{"formula": "KNaNiF5", "sg": "Pmmm", "xc": "r2SCAN+U", "net magnetic moment μ [Bohr magnetons per atom]": 0.00}
{"formula": "KSnO2F", "sg": "P4/mmm", "xc": "r2SCAN", "net magnetic moment μ [Bohr magnetons per atom]": 0.00}
{"formula": "VRe5B3", "sg": "C222", "xc": "r2SCAN", "net magnetic moment μ [Bohr magnetons per atom]": 0.00}
{"formula": "monoclinic CaCu2TeBr2", "sg": "P2_1/c", "xc": "HSEsol", "net magnetic moment μ [Bohr magnetons per atom]": 0.00}
{"formula": "monoclinic AgMnF5", "sg": "C2/c", "xc": "r2SCAN", "remark": "the magnetic order is undecided", "net magnetic moment μ [Bohr magnetons per atom]": 0.00}
{"formula": "orthorhombic TaRe2C2", "sg": "Cmcm", "xc": "r2SCAN", "net magnetic moment μ [Bohr magnetons per atom]": 0.00}
{"formula": "monoclinic NiSbF8", "sg": "C2/m", "xc": "r2SCAN+U", "net magnetic moment μ [Bohr magnetons per atom]": 0.10}
{"formula": "AgHg4O4F", "sg": "C2/c", "xc": "r2SCAN", "net magnetic moment μ [Bohr magnetons per atom]": 0.00}
{"formula": "hexagonal RbMgSb", "sg": "P6_3/mmc", "xc": "HSEsol", "net magnetic moment μ [Bohr magnetons per atom]": 0.00}
{"formula": "L21 Ni2ZnGe", "xc": "r2SCAN", "net magnetic moment μ [Bohr magnetons per atom]": 0.00}
{"formula": "GeCH6", "sg": "R3", "xc": "r2SCAN+D4", "net magnetic moment μ [Bohr magnetons per atom]": 0.00}
{"formula": "NiPtGe", "sg": "Pnma", "xc": "r2SCAN", "net magnetic moment μ [Bohr magnetons per atom]": 0.00}